Simulation summary

According to AM05, NiAs-type magnesium telluride in P6$_{3}$/mmc ((11$\bar{2}$0) in-plane biaxial strain of +3%) has a static dielectric constant κ of 22.8. Experiment gives unstrained MgTe (β, wurtzite, P63mc) a static permittivity of 6.1.

At the PBEsol level, NaBeAs in P4/nmm shows a static dielectric constant κ of 13.9.

According to PBEsol, CsGaS$_{2}$-mC16 has a static dielectric constant κ of 8.9.

At the PBEsol level, Sr$_{2}$GeSiN$_{4}$ in I$\bar{4}$ shows a static dielectric constant κ of 14.8.

At the r2SCAN level, YCuTeS in Cm (remark: doubtful) shows a static dielectric constant κ of 15.9.

According to PBEsol, KNa$_{2}$YCl$_{6}$ in R3 has a static dielectric constant κ of 6.0.

At the r2SCAN level, NaAg$_{3}$TiSe$_{4}$ in P$\bar{4}$3m shows a static dielectric constant κ of 7.6.

According to r2SCAN, CuAl$_{3}$P$_{2}$Se$_{2}$ in P$\bar{4}$m2 ((001) in-plane biaxial strain of +1%) (remark: doubtful) has a static dielectric constant κ of 9.3.